Calculated properties

| Compound | Symmetry | Case | Theory | Remark | Result |
|---|---|---|---|---|---|
| Al4SbPAs2 | Pm | neutral As interstitial, 32-atom cell | LAK | doubtful | total magnetic moment per cell 1 μ_B |
| In5GaPAs5 | P3m1 | neutral As vacancy (site 5 of 5), 36-atom cell | r2SCAN | doubtful: the moment doesn't fit the electron count, so bands are partly filled on this k-mesh | total magnetic moment per cell 0.875 μ_B; largest local magnetic moment (spin contribution) 0.094 μ_B |
| CsCaCl3 | Cmmm | Y_Ca, 25% Y-doped, at a (110) biaxial strain of -1.5% (ordered structure's axes) | r2SCAN | - | total magnetic moment per cell 1 μ_B; largest local magnetic moment (spin contribution) 0.366 μ_B |
| KZnAs | P6_3/mmc | As_Zn^{0}, supercell size: 24 atoms | PBE+D3 | doubtful: the moment doesn't fit the electron count, so bands are partly filled on this k-mesh | total magnetic moment per cell 0.556 μ_B; largest local magnetic moment (spin contribution) 0.087 μ_B |
| ordered Sn0.75Ge0.25O2 | Immm | Ga_Sn (site 1 of 2), 1 in every 6 substituted | LDA | doubtful | total magnetic moment per cell 0.000 μ_B; largest local magnetic moment (spin contribution) 0.000 μ_B |
| Gd4TiO4Se4 | C2/m | Cl substituting for Se (6-fold site), 25% Cl | PBEsol | doubtful | total magnetic moment per cell 27.29 μ_B; largest local magnetic moment (spin contribution) 6.736 μ_B |
| LiNbO3-type ZnTiO3 | R3c | Al substituting for Zn, 25% Al | PBEsol | - | total magnetic moment per cell 1 μ_B; largest local magnetic moment (spin contribution) 0.294 μ_B |
| ordered Mg0.5Zn0.5O | P3m1 | Vac_Mg^{0} (site 1 of 3), supercell size: 36 atoms | PW91 | doubtful: the moment doesn't fit the electron count, so bands are partly filled on this k-mesh | total magnetic moment per cell 1.835 μ_B; largest local magnetic moment (spin contribution) 0.395 μ_B |
| BaSrTi2O6 | R3m | neutral Ti vacancy (site 2 of 2), 30-atom cell | WC | - | total magnetic moment per cell 4 μ_B; largest local magnetic moment (spin contribution) 0.813 μ_B |
| Cd5ZnSSe5 | Cm | Au_Cd (site 1 of 5), x_Au = 10% | PBE | doubtful: the moment doesn't fit the electron count, so bands are partly filled on this k-mesh | total magnetic moment per cell 0.541 μ_B; largest local magnetic moment (spin contribution) 0.120 μ_B |
| BiFe2AlO6 | R3 | Vac_Al^{0}, supercell size: 40 atoms | AM05 | - | total magnetic moment per cell 3 μ_B; largest local magnetic moment (spin contribution) 3.721 μ_B |
| K2BrI | P4/mmm | Te substituting for I, 1 in 8 | PBE | - | total magnetic moment per cell 1 μ_B; largest local magnetic moment (spin contribution) 0.356 μ_B |
| MgNi2O4 | I4_1/a | In_Mg, 1 in every 4 substituted | mBJ | - | total magnetic moment per cell 9 μ_B; largest local magnetic moment (spin contribution) 1.308 μ_B |
| W3MoS4Se4 | Pmm2 | Vac_W^{0} (site 1 of 3), supercell size: 24 atoms | LDA | doubtful: the moment doesn't fit the electron count, so bands are partly filled on this k-mesh | total magnetic moment per cell 0.678 μ_B; largest local magnetic moment (spin contribution) 0.152 μ_B |
| In2AlPAs2 | P3m1 | Pb_In (next to 1 As and 3 P), 1 in every 8 substituted | PBEsol0 | doubtful | total magnetic moment per cell 0.000 μ_B; largest local magnetic moment (spin contribution) 0.000 μ_B |
| MgZnGeO4 | I212121 | neutral Ge vacancy, 28-atom cell | PBE | - | total magnetic moment per cell 4 μ_B; largest local magnetic moment (spin contribution) 0.668 μ_B |
| zinc-blende Si0.5Ge0.5 | - | Vac_Ge^{0}, supercell size: 54 atoms | r2SCAN | doubtful | total magnetic moment per cell 0.248 μ_B; largest local magnetic moment (spin contribution) 0.018 μ_B |
| In2Ge2O7 | Fd-3m | Vac_Ge^{0}, supercell size: 44 atoms | r2SCAN+D3(BJ) | - | total magnetic moment per cell 4 μ_B; largest local magnetic moment (spin contribution) 0.575 μ_B |
| ScBiAl2O6 | R3 | Vac_Sc^{0}, supercell size: 40 atoms | r2SCAN | doubtful: two programs disagree under PBEsol | total magnetic moment per cell 3.001 μ_B |
| WO3 | Pm-3m | Vac_O^{0}, supercell size: 32 atoms | LDA | doubtful | total magnetic moment per cell 0.421 μ_B; largest local magnetic moment (spin contribution) 0.088 μ_B |
| RbLiCu2Te2 | P-3m1 | Te_Cu^{0}, supercell size: 24 atoms | PBE | doubtful: the moment doesn't fit the electron count, so bands are partly filled on this k-mesh | total magnetic moment per cell 0.554 μ_B; largest local magnetic moment (spin contribution) 0.093 μ_B |
| In2MnFeO6 | P-6m2 | Cl_O (next to 1 Fe and 3 In), x_Cl = 16.7% | PBEsol+U | not the ground state | total magnetic moment per cell 9.295 μ_B; largest local magnetic moment (spin contribution) 4.390 μ_B |
| TaNbO5 | Pm | N_O (next to 2 Ta), 1 in every 20 substituted | r2SCAN+D3(BJ)-ATM | - | total magnetic moment per cell 1 μ_B; largest local magnetic moment (spin contribution) 0.628 μ_B |
| wadsleyite (Mg2SiO4) | Imma | Vac_Mg^{0} (site 2 of 3), supercell size: 28 atoms | PBEsol | - | total magnetic moment per cell 2 μ_B; largest local magnetic moment (spin contribution) 0.520 μ_B |